rhombohedral Ir4V4C3 (R-3m), no spin by DFT (r2SCAN) => formation energy -0.4 eV/atom
tetragonal ordered Mg0.5Cd0.5O (I-42d) by DD-r2SCANH with spin-orbit coupling => calculated band gap 3.7 eV
La2NiOsO6 (P21/c) by DFT (r2SCAN) => density 8.36 g/cm³, energy above competing phases 48 meV/atom, cohesive energy 6.22 eV/atom
monoclinic Sn3GeO5 (P21), point defect Co_i by the study of a defect (r2SCAN, against HSE06's band edges) => defect's formation energy in mid-gap, under the growth that favours it 1.63 eV, interstitial's formation energy in mid-gap, from its element 1.42 eV
cubic Zr7Te (Fm-3m) by DFT (r2SCAN) => net magnetic moment 0.0 μB/atom
monoclinic Sn3NiAg8Te4S8 (Cm), (010) facet by r2SCAN+rVV10 => surface energy 0.4 J/m2
trigonal IrSc16C8 (P-3m1) by DFT (r2SCAN) => largest atomic moment 0.11 μB, magnetisation 0.00 T, size of the spin polarisation at Fermi level 0.00 %
Ca3Ni4Si4 (I-43m) by DFT (r2SCAN) => net magnetic moment 0.0 μB/atom
YNi2Si (Pnma), (211) surface, no spin by DFT (r2SCAN) => work function 3.8 eV
orthorhombic ordered Hg0.25Zn0.75Te (Pmn21) by the study of doping limits (r2SCAN+rVV10, against HSE06's band edges) => n-type doping limit below the conduction-band bottom 0.475 eV, p-type doping limit above the valence-band top -0.58 eV
hexagonal Ir3PrB2 (P6/mmm), face: (0 0 1) by DFT (PBEsol) => share of the equilibrium shape on {001} 0.0 %
wolframite-type MoNiO4, (010) facet, on: cation by r2SCAN+U => adsorption energy of H2O on a metal or metalloid ion -0.97 eV, adsorption energy of NH3 on a metal or metalloid ion -1.21 eV, adsorption energy of H2O on a metal or metalloid ion less that of NH3 0.24 eV